Calculated properties

Within PBE0-D3(BJ)//ωB97X-D3(BJ), gas-phase negative ion formation via e⁻ + SF4Br → SF3Br + F⁻ (remark: not checked against measurements; a species has a lower, rearranged form; the neutral has a lower form) is found to have a thermochemical threshold energy at 0 K of -1.64 eV.